Calculated properties

* GaInPSb (Pmm2): PET-MAD-S 1.6 (machine-learned potential) excess enthalpy over a mechanical mixture of P4̄m2 In₂PSb and P4̄m2 Ga₂PSb 19.89 meV/atom
* Ga₃InP₂Sb₂ (Fmm2): PBE (remark: doubtful: it includes the strain energy of another functional's geometry) excess enthalpy over a mechanical mixture of P4̄m2 In₂PSb and P4̄m2 Ga₂PSb 7.848 meV/atom